Computed values

| crystal | space group | case | method | remark | result | lab value |
|---|---|---|---|---|---|---|
| Co-Ni compound CoNi<sub>2</sub> | C2/m | (100) slab, t<sub>film</sub> = 6.0 Å | PBEsol | - | near-Fermi-level density of states (DOS, window half-width ≈ 0.2 eV) 1.474 states/eV per atom; spin polarization around the Fermi energy -79.74 %; maximum site-projected spin moment 1.742 Bohr magnetons | - |
| TaBGe2 | P3m1 | P substituting for Ge (7-fold site), 1 in 18 | PBEsol | - | energy of substitution -0.2 eV | - |
| ordered ZnSe<sub>0.5</sub>S<sub>0.5</sub> | P-4m2 | - | PBEsol | - | volume 21 Å^3/atom | - |
| Hf<sub>4</sub>C<sub>3</sub>N | R-3m | B on the C site (B<sub>C</sub>) (site 2 of 2), on 1 of 12 sublattice sites | PBE | - | near-Fermi-level density of states (DOS, window half-width ≈ 0.4 eV) 0.154 states/eV per atom | - |
| lutetium nitride | - | (001) thin film, ca. 10 Å thick, outermost lutetium exchanged for titanium | PBE | - | near-Fermi-level density of states (DOS, window half-width ≈ 0.2 eV) 0.326 states/eV per atom | - |
| RuCuBC | Amm2 | - | PBEsol | - | volume 9 Å^3/atom | - |
| 6H-ZnS | P63mc | (10-10) surface, 11.1 Å film | HSE06@PBE | - | calculated direct band gap 1.995 eV | bulk ZnS (6H, P63mc): band gap 3.84 eV |
| TiSiGe(110) surface | F222 | t<sub>film</sub> = 8.4 Å | PBEsol | - | surface energy per unit area 2.1 J/m² | - |
| Nb-V compound Nb<sub>3</sub>V | Fm-3m | - | PET-OMAD-S (machine-learned potential) | - | K<sub>0</sub> 148 GPa | - |
| TaW<sub>2</sub>Si<sub>6</sub> (tantalum tungsten silicide) | Fmmm | - | PET-OMat-S (machine-learned potential) | - | volume 14 Å^3/atom | - |
| ordered Ta<sub>0.5</sub>Nb<sub>0.5</sub>Co<sub>3</sub> | Fm-3m | Zr on the Ta site (Zr<sub>Ta</sub>), on 1 of 4 sublattice sites | WC | - | near-Fermi-level density of states (DOS, window half-width ≈ 0.4 eV) 1.128 states/eV per atom | - |
| Ga<sub>2</sub>Al<sub>2</sub>GeO<sub>8</sub> | C2/m | - | PBEsol | - | calculated direct band gap 3.024 eV | - |
| cubic indium nitride | - | neutral N-site vacancy (V<sub>N</sub>), in the indium-rich limit, using a cell of 32 atoms | MACE-MPA-0 (machine-learned potential) | - | defect formation enthalpy ΔH<sub>f</sub> 1.3 eV | - |
| Ti<sub>3</sub>SiO<sub>8</sub> | Immm | - | r2SCAN | - | volume 10 Å^3/atom | - |
| CaZnCd2O4 | P-42m | - | r2SCAN | - | electron effective mass m* 0.25 mₑ | - |
| TiVSi4 | Amm2 | (010) surface, 6.9 Å film | PBEsol | - | near-Fermi-level density of states (DOS, window half-width ≈ 0.2 eV) 0.533 states/eV per atom | - |
| Ir-Pd compound Ir<sub>2</sub>Pd<sub>3</sub> | Immm | (001) slab, t<sub>film</sub> = 6.8 Å | PBEsol | - | surface energy per unit area 2.1 J/m² | - |
| Mg3Li2Au | P-3m1 | - | PBE | - | near-Fermi-level density of states (DOS, window half-width ≈ 0.2 eV) 0.337 states/eV per atom | - |
| Sn2S3Se | Pm | sheet, 1 layer | rev-vdW-DF2 | doubtful | E<sub>vac</sub> − E<sub>CBM</sub> 5.8 eV | - |
| yttrium orthoaluminate | - | (11-20) thin film, ~8 Å thick, indexed on the ordered crystal's axes | PBE | - | ionization potential (IP) 6.4 eV | - |
| ordered Mg<sub>0.875</sub>Zn<sub>0.125</sub>O | C2/m | neutral O-site vacancy (V<sub>O</sub>) (site 1 of 4), relative to the pure elements, supercell of 32 atoms | MACE-MPA-0 (machine-learned potential) | - | defect formation enthalpy ΔH<sub>f</sub> 7.4 eV | - |
| hcp silver(0001) surface | P6<sub>3</sub>/mmc | t<sub>film</sub> = 7.2 Å | PET-MAD-S 1.6 (machine-learned potential) | - | surface energy per unit area 0.9 J/m² | Ag (Fm-3m): mean surface energy 1.1 J/m² (at the melting point) |
| In2Ga2P3As | Cmm2 | - | r2SCAN | - | volume 24 Å^3/atom | - |
| YAlN<sub>2</sub> (yttrium aluminum nitride) | R3m | - | SevenNet-0 (machine-learned potential) | - | volume 15 Å^3/atom | - |